Computed values

[DFT (r2SCAN)] Co-doped Σ13 (431)[-111] symmetric tilt GB in fcc Cu, substituting for Cu, 1.02 solute atoms per nm²: shortest Co–Cu interatomic distance = 2.44 Å, Bader-analysis charge state of the cobalt solute (negative = electrons gained) = 0.25 e, GB expansion along the plane normal, referenced to the clean GB = 0.00 Å, m_Co, magnetic moment of the Co solute = 1.93 μB